Calculated properties

When the recoil ejection of Ge from the surface of O-modified Ge(100) (1.6 O atoms/nm² added to the clean p(2×2) buckled-dimer surface) (kick along the outward normal to the Ge atom, which has 3 Ge-Ge and 2 Ge-O bonds to the surface and lies 0.82 Å below the highest atom, 1.28 nm² cell at 0 K, one trajectory after a recoil of 5.984 eV, the departing fragment being the kicked atoms with any ligands that hung on them, less any that have broken away) is calculated with r²SCAN molecular dynamics, the kinetic energy of the departing fragment along the normal (at 146.99 fs) is 0.49 eV, the kinetic energy of the departing fragment along the normal (at 197.99 fs) is 0.31 eV and the kinetic energy of the departing fragment along the normal (at 257.98 fs) is 0.22 eV.

When potassium diffusion via vacancies in W2C in P-31m (substitutional on the W site, paired with V_W) is calculated with RPBE on r²SCAN geometries (remark: not checked against measurements; activation energies built on it missed their lab check), the migration barrier (in all three dimensions) is 4.54 eV and the top of the highest hop in which the guest moves (above the lowest guest-vacancy pair) is 4.54 eV.

When Al(hfac)(CH3)2 adsorbed on Al/Cu-terminated η2-CuAl(001) (axes b < c < a) (hfac: hexafluoroacetylacetonate) is calculated with optB88-vdW//rev-vdW-DF2 (remark: the same calculation in rev-vdW-DF2 missed its lab check), the adsorption energy (negative if bound) is -3.06 eV and the formation energy (against Al(s), CH4(g), H2O(g), HF(g) and H2(g)) is 5.60 eV.

When a nearest-neighbor Ge(La)–Ge(La) pair in hexagonal La2O3 in P-3m1 (charge -1, spin 1/2, about C1 symmetry, nucleus: O with 1 Ge at 1.82 Å and 3 La at 2.55 to 2.63 Å, 1.82 Å from the atom with the most spin) is calculated with PBEsol on HSE06 geometries (remark: this charge is never the stable one), the isotropic ¹⁷O hyperfine coupling a is -42.5 MHz, the axial ¹⁷O hyperfine coupling b (A∥ = a + 2b) is -14.3 MHz, the quadrupole coupling eQVzz/h of ¹⁷O is -4.61 MHz and the net spin on the atom (in its Voronoi cell) is 0.094 electrons.

When a nearest-neighbor W(Hf)–C(O) pair in ordered Hf0.5Zr0.5O2 in Pc (polar orthorhombic phase, Hf and Zr in alternate (001) planes, charge -1, spin 1/2, on the O site with 1 Hf and 2 Zr at a mean 2.11 Å, about C1 symmetry, nucleus: Hf with 7 O at 2.03 to 2.28 Å, 3.75 Å from the atom with the most spin) is calculated with PBEsol on HSE06 geometries, the net spin on the atom (in its Voronoi cell) is 0.003 electrons.

When a nearest-neighbor H(i)–Sc(Si) pair in 4H-SiC in P63mc (most stable geometry for each charge state) is calculated with HSE (remark: not checked against measurements), the change in formation energy at a hydrostatic volume change of -1.5% (charge 0) is 239 meV, the change in formation energy at a hydrostatic volume change of +1.5% (charge 0) is -234 meV, the change in formation energy at -2% biaxial strain in the (001) plane (charge 0) is 647 meV, the change in formation energy at +2% biaxial strain in the (001) plane (charge 0) is -660 meV, the change in formation energy at -1% strain under uniaxial stress along [100] in the most favourable orientation (charge 0) is 121 meV and the change in formation energy at +1% strain under uniaxial stress along [100] in the most favourable orientation (charge 0) is -145 meV.

We ran r²SCAN on an In atom (with a share of the trapped electrons; neighbours O at 2.06, 2.21 and 2.33 Å; nearest metal Ga at 2.70 Å; 2.45 Å from the defect) at interstitial H (charge -1; as a hydroxyl; nearest metals Zn at 2.3 Å, Zn at 2.4 Å, In at 2.4 Å, Zn at 2.5 Å and Ga at 3.3 Å) in amorphous In-Ga-Zn oxide (In:Ga:Zn = 2:1:2) (remark: not checked against measurements; a learned potential made the glass; it may ionize in a larger cell; metals trap two of the electrons, and in HSE06 such forms are almost never as stable as charge +1; without the cell's charged background, about 0.2 eV higher per unit of positive charge; with the core hole its sign may differ) and found that its initial-state In 1s binding-energy shift (relative to its element's mean in the defect-free film) is 0.15 eV and its initial-state In 1s binding-energy shift (relative to the same atom without the defect) is -0.20 eV.

We ran GGA-PBEsol on ZrN in Fm-3m (in tension along [111], other stresses relaxed) (remark: past the first instability in r2SCAN) and found that its true tensile stress (at 20% tensile strain) is 61.2 GPa, its true tensile stress (at 22.5% tensile strain) is 67.4 GPa, its true tensile stress (at 25% tensile strain) is 73.0 GPa, its true tensile stress (at 27.5% tensile strain) is 77.9 GPa, its true tensile stress (at 30% tensile strain) is 82.2 GPa and its true tensile stress (at 32.5% tensile strain) is 86.0 GPa.

When Si(Ga) in luzonite Ga0.75Al0.25As (ordered structure, atoms exchanged with the bulk elements) is calculated with rev-vdW-DF2 with HSE06 band edges (remark: not checked against measurements), the formation energy with Fermi level in mid gap is 0.88 eV and the most stable charge with Fermi level in mid gap is 1 e.

When the reaction Ru(C6H6)(chd)* → Ru(cyclo[CCHCHCHCHCH])(chd)* + H* on Ru(10-15) precovered with 5.9 NH per nm² (1.69 nm² cell, chd: 1,3-cyclohexadiene) is calculated with harmonic transition-state theory on r²SCAN+rVV10//rev-vdW-DF2 (remark: the same calculation in rev-vdW-DF2 missed its lab check on clean surfaces' barriers; the layer rearranges into a higher form than its reference, and a lower one may exist; the search may have missed a lower arrangement of the layer; may be too fast, as any rise to the separated fragments isn't counted), the log10 of the forward rate constant in s⁻¹ (200 °C) is 7.5, the log10 of the forward rate constant in s⁻¹ (300 °C) is 8.4, the log10 of the forward rate constant in s⁻¹ (400 °C) is 9.1 and the log10 of the reaction probability per collision from the gas (300 °C, if the layer doesn't block it) is 0.0.

When the reaction MoH2Cp2* + H* → MoH2(Cp)* + CpH* on Si-terminated tetragonal MoSi2(112) precovered with 7.3 H per nm² (simulation cell of 1.65 nm² in the surface plane) is calculated with optB88-vdW//rev-vdW-DF2 (remark: the same calculation in rev-vdW-DF2 missed its lab check on clean surfaces' barriers; the surface itself rearranges; the path may rise further; only an estimate, as no saddle converged), the activation barrier from the separately adsorbed reactants is 1.62 eV.

When the fifth transition state in the aqueous cleavage of the Ge-N bond of GeF3-NH2 (a cluster model of the oxidised surface of a nitride of Ge) by HF2⁻ (3 further explicit waters, etchant at 1 mol/L, associative path; at this point: Ge-N breaks) is calculated with ωB97M-V/SMD//B3LYP-D4, the Ge-N Wiberg bond order (bond to the leaving group) is 0.04, the intrinsic atomic orbital charge on the central Ge is 1.89 e and the intrinsic atomic orbital charge on the leaving N is -0.88 e.

We ran LAK with a full core hole on r²SCAN geometries on the mean spectrum of 8 random O atoms in amorphous Ga-Zn-O with Ga:Zn = 2:1 (pristine structure from quench run 8, 1 eV line broadening, absolute energy scale set by the measured peak of ZnO) (remark: such values missed their lab check; a learned potential made the glass) and found that its onset of the O K-edge absorption (where the cross-section reaches 0.25 Mb) is 532.51 eV, its centroid of the O K-edge absorption (over 528 to 548 eV) is 538.71 eV and its peak energy of the O K-edge absorption (the only peak) is 534.9 eV.

We ran CCSD(T)//ωB97X-D3(BJ) on the gas-phase ion-pair formation e⁻ + InPhCl2 → InCl2⁻ + Ph⁺ + e⁻ (remark: not checked against measurements) and found that its thermochemical threshold energy at 0 K is 8.06 eV.

When the reaction InMe2* → InMe* + Me* (further dissociation; following InMe3 → InMe2* + Me*; the grafted In is bonded to two O of the surface) on bare monoclinic HfO2(-111) (1.31 nm² cell) is calculated with r²SCAN+rVV10 (remark: charges from the smooth valence density), the Bader charge of the reacting Hf atom at the transition state is 2.61 e, the Bader charge of the reacting O atom at the transition state is -1.36 e, the Bader charge of the reacting In atom at the transition state is 1.49 e and the Bader charge of the reacting C atom at the transition state is -0.34 e.

We ran GGA-PBEsol on disorder due to antisite defects in Co2Si in Pnma (chemical long-range order 0.74 (1 ordered, 0 random), spin-polarized from a ferromagnetic start) (remark: any ferromagnetism of this host is weak, and may not be real) and found that its mean size of an atom's magnetic moment is 0.39 μB and its largest size of an atom's magnetic moment is 1.79 μB.

We ran HSE06 on r²SCAN geometries on a Ga atom (bonded to 4 O at 1.82 to 1.96 Å) in amorphous Ga-Zn-O with Ga:Zn = 5:1 (non-defective cell, melt-quench realization 6) (remark: such values missed their lab check; a learned potential made the glass) and found that its quadrupole coupling C_Q of ⁷¹Ga is -34.2 MHz.

We ran HSE on As(Te) in zincblende CdTe in F-43m (remark: not converged with the cell's size; not checked against measurements) and found that its emission width at 300 K (electron capture at charge 0) is 0.24 eV.

We ran PBEsol on r²SCAN geometries on the recoil ejection of H from the surface of Si(100)-2×1 fully covered by H-Si-Si-H dimers (kick 50° from the outward normal at a random open azimuth to the outermost H, which has 1 H-Si bond to the surface, 1.18 nm² cell at 0 K) (remark: the same calculation in r2SCAN missed its lab check on differences between elements' cohesive energies) and found that its frozen-atom removal energy (to take neutral H far away with every atom frozen) is 3.51 eV.

We ran DLPNO-CCSD(T)/CBS//B3LYP-D4 plus ωB97M-V/SMD solvation on Si–C bond scission by water in the low-k SiOCH cluster model Si(CH3)(OH)2–CH3 under aqueous conditions (3 additional explicit waters, pure water, dissociative mechanism) (remark: this method missed its lab check; the change with temperature is unreliable) and found that its log10 of the Eyring rate per bond in s⁻¹ (80 °C, in pure water) is -20.4 and its log10 of the Eyring rate per bond in s⁻¹ (160 °C, in pure water) is -15.9.

When Ni(CH2CHCH2)2(ads) → Ni(CH2CHCH2)(ads) + CH2CHCH2(ads) on the Si-terminated (111) surface of NiSi2 at a CH3 precoverage of 5.2 nm⁻² (simulation cell of 1.15 nm² in the surface plane) is calculated with harmonic transition-state theory on optB88-vdW//rev-vdW-DF2 (remark: the same calculation in rev-vdW-DF2 missed its lab check on clean surfaces' barriers; the barrier may be too high, as the path starts above the reactants' lowest state; the saddle has no imaginary mode on a rigid slab; may be too fast, as any rise to the separated fragments isn't counted), the log10 of the forward rate constant in s⁻¹ (200 °C) is 9.2, the log10 of the forward rate constant in s⁻¹ (300 °C) is 9.9, the log10 of the forward rate constant in s⁻¹ (400 °C) is 10.4 and the log10 of the reaction probability per collision from the gas (300 °C, if the layer doesn't block it) is 0.0.

When a bilayer of HfSSe (S-Hf-Se from the bottom) on GaSe with its upper layer shifted 5/6 of the cell's long diagonal from AbbA AcB stacking (sites lettered bottom to top, anions in capitals, strained to a common lattice, AbbA BaC at 1/3) is calculated with r²SCAN+rVV10 (remark: not checked against measurements), the energy relative to AbbA BaC stacking is 35.09 meV per unit cell, the interlayer spacing between the facing atomic planes is 3.508 Å and the electrostatic potential step (vacuum above minus below) is -123.8 mV.

When the reaction Ru(CO)* → Ru* + CO* on Al-terminated RuAl(100) precovered with 16.7 O per nm² (simulation cell of 1.07 nm² in the surface plane) is calculated with optB88-vdW//rev-vdW-DF2 (remark: the same calculation in rev-vdW-DF2 missed its lab check on clean surfaces' barriers; the layer has a lower arrangement that the search missed; the surface itself rearranges; counts from the reactant's rearranged layer; the top may be too high, as its layer is in a higher form than the reactant's; only an estimate, as no saddle converged), the energy of the transition state less that on the clean surface, both relative to the gas is 0.70 eV.

When Sb diffusion along the Σ5 (210)[001] symmetric tilt grain boundary in fcc Rh is calculated with GGA-PBEsol (remark: the same calculation in r2SCAN missed its lab check), the energy of the substitutional Sb above the most stable state of Sb there is 0.00 eV, the energy of the pair of substitutional Sb and a vacancy on Rh sites above the most stable state of Sb there is 0.50 eV and the energy of the Sb interstitial or interstitialcy above the most stable state of Sb there is 1.19 eV.

When an unsupported (001) nanosheet comprising 6 cationic layers of orthorhombic Pca21-ZrO2 (polar axis along c, 1×2 supercell (53 Å²) with 2 OH⁻ adsorbed on the positive surface and 2 H⁺ on the negative surface, 2 Dy substituting for Zr and 1 oxygen vacancy, dopants in the outermost cation layer of the positive polar surface) is calculated with one-shot HSE06 on r²SCAN+rVV10 orbitals and geometries (remark: the same calculation in r2SCAN+rVV10 missed its lab check; includes a lasting rearrangement of the host; the doped film is only metastable with the dopants in the middle; includes a rearrangement of a face with the dopants in the middle), the segregation energy from the film's middle (negative if favorable) is -0.077 eV per Dy.

When an O atom (bonded to 3 In and 1 Zn; 3.09 Å from the defect) at an O vacancy (charge +2; the missing O was bonded to 4 In; nearest metals In at 2.1 Å, In at 2.2 Å, In at 2.5 Å, In at 2.7 Å and In at 3.0 Å) in amorphous multicomponent oxide with In, Ga and Zn cations in a mole ratio of 10:1:1 is calculated with r²SCAN (remark: not checked against measurements; a learned potential made the glass; includes a lasting rearrangement of the glass; without the cell's charged background, about 0.2 eV higher per unit of positive charge; with the core hole its sign may differ), the initial-state O 1s binding-energy shift (relative to its element's mean in the defect-free film) is 0.11 eV and the initial-state O 1s binding-energy shift (relative to the same atom without the defect) is -0.34 eV.

We ran PBEsol on HSE06 geometries on a nearest-neighbor Va(B)–Mg(B) pair in zincblende BN (charge -1, spin 1/2, about C1 symmetry, nucleus: Mg with 4 N at 1.86 to 1.97 Å, part of the defect, 2.81 Å from the atom with the most spin) (remark: the ground state is unsure; the isotropic part lacks core polarization) and found that its isotropic ²⁵Mg hyperfine coupling a is -0.03 MHz and its axial ²⁵Mg hyperfine coupling b (A∥ = a + 2b) is -0.10 MHz.

When a Zn atom (with a share of the trapped electrons; neighbours O at 1.99, 2.15 and 2.16 Å; nearest metal Zn at 2.76 Å; 1.79 Å from the defect) at an O vacancy (charge 0; the missing O was bonded to 4 Zn; nearest metals Zn at 1.5 Å, Zn at 1.8 Å, Zn at 1.9 Å, Zn at 2.5 Å and Zn at 3.3 Å) in amorphous Ga-Zn oxide (Ga:Zn = 1:5) is calculated with HSE06 ΔSCF on r²SCAN geometries (remark: not checked against measurements; a learned potential made the glass), the core-level Zn 2p binding-energy shift (relative to its element's mean in the defect-free film) is 0.47 eV.

When gaseous SnEt3 (name: triethyltin) is calculated with binary-encounter-Bethe (BEB) theory on G0W0 levels//ωB97X-D3(BJ) (remark: not checked against measurements), the total electron-impact ionization cross section at 8 eV is 0.140 Å², the total electron-impact ionization cross section at 10 eV is 0.772 Å², the total electron-impact ionization cross section at 12 eV is 1.80 Å², the total electron-impact ionization cross section at 15 eV is 4.43 Å², the total electron-impact ionization cross section at 20 eV is 9.99 Å² and the total electron-impact ionization cross section at 30 eV is 17.5 Å².

We ran ωB97M-V/C-PCM//B3LYP-D4 on the aqueous cleavage of the Sn-O bond of Sn(OH)3-OSn(OH)2CH3 (a cluster model of a tin-oxo resist) by F⁻ (3 added explicit waters, c(etchant) = 1 mol/L, via initial addition of the new group to the metal) (remark: this method missed its lab check; the metal has fewer neighbors than in many solids, so may react far more easily than its film; the metal may hold too few waters; ωB97M-V's barriers on metals are below measured ones; forms with a further bridge, which can be much lower, were left out) and found that its Gibbs energy barrier at 25 °C (largest rise from the reactants or any minimum reached first) is 40.9 kJ/mol and its log10 of the Eyring rate per bond in s⁻¹ (25 °C, 1 mol/L of etchant) is 5.6.

When interfacial Ti in the Mo(110)/two-layer graphene coincidence supercell (Mo-site substitution (most compressed site), one solute atom every 1.12 nm², 16:22 lattice match of surface cells, rotated 6.2°, graphene under -0.1% and -2.6% strain) is calculated with r²SCAN+rVV10 (remark: not checked against measurements; an idealized interface, with no sites tried inside the graphene), the segregation energy from a substitutional site in bulk Mo (negative if bound) is -0.54 eV.

We ran r²SCAN-D4//ωB97X-D3(BJ) on the gas-phase protolysis Ir(acac)3 + CH3OH → Ir(CH3O)(acac)2 + Hacac (Hacac: acetylacetone (enol), acac: acetylacetonate) (remark: the same calculation in ωB97M-V missed its lab check on activation energies; the saddle lies below the separated products) and found that its activation enthalpy at 298 K (from separated reactants, singlet path) is 83.8 kJ/mol.